r²SCAN+rVV10 predicts that CsHgTlCl6 (11-20) (P312) (film 13.7 angstroms in thickness) has an electron affinity (EA) of 4.9 eV. HSE06+D3 gives a 2D form of ordered Hf0.8Zr0.2S1.6Te0.4 (C2/m) (2 ML) an electron affinity (EA) of 4.9 eV. DFT (LDA) gives a sheet of Bi2Sb2STe5 (Cm) (1 layer) an electron affinity (EA) of 4.6 eV. DFT (LDA) gives ordered Cd0.2Hg0.8Se0.4Te0.6 (11-20) (R3m) (film 6.8 angstroms in thickness) an electron affinity (EA) of 4.0 eV.